Computed values

Formula; Theory; Remark; Result
R-3c AlF3(10-14) on P42/mnm ZnF2(110); r²SCAN+rVV10; -; "work of separation 1.47 J/m²; shortest distance across 1.76 Å; interface dipole 1.86 eV"
trigonal MgCl2(0001)/hexagonal WS2(0001) interface, fit 2; r²SCAN+rVV10; -; "work of separation 0.225 J/m²; shortest distance across 3.42 Å; interface dipole -0.0439 eV"
tetragonal SnO2(101)/trigonal MgI2(0001) interface; r²SCAN+rVV10; -; "work of separation 0.287 J/m²; shortest distance across 3.16 Å; interface dipole 0.590 eV"
cubic SrO(100)/cubic ScN(100) interface; r²SCAN+rVV10; -; "work of separation 0.573 J/m²; shortest distance across 2.14 Å; interface dipole -1.31 eV"
hexagonal Ru(10-11)/tetragonal ScPO4(110) interface; r²SCAN+rVV10; this method failed a lab check: work of separation; work of separation 1.09 J/m²
Fm-3m Al(111) on P63/mmc Hf(0001); r²SCAN+rVV10; -; "work of separation 3.34 J/m²; shortest distance across 2.72 Å; contact potential -0.522 eV"
Pmmn TaNi3(001) on Pm-3m Ni3Ge(111); r²SCAN+rVV10; -; "work of separation 4.50 J/m²; shortest distance across 2.35 Å; contact potential -0.0896 eV"
Pm-3n Nb3Pt(111) on Fm-3m NiSi2(111); r²SCAN+rVV10; -; "work of separation 3.96 J/m²; shortest distance across 2.44 Å; contact potential -0.566 eV"
cubic AlAs(110)/orthorhombic ScAlN2(110) [wurtzite (10-10)] interface; r²SCAN+rVV10; -; "work of separation 1.26 J/m²; shortest distance across 1.88 Å; interface dipole 2.02 eV"
cubic Mo(100)/orthorhombic Ba2PdF6(100) interface; r²SCAN+rVV10; this method failed a lab check: work of separation; work of separation 1.28 J/m²
SnSe(100) (Pnma)/orthorhombic CsS(011) interface; r²SCAN+rVV10; -; "work of separation 0.303 J/m²; shortest distance across 3.42 Å; interface dipole 1.21 eV"
tetragonal ZrO2(001)/cubic ZnSe(100) interface; r²SCAN+rVV10; -; "work of separation 0.431 J/m²; shortest distance across 2.04 Å; interface dipole -0.787 eV"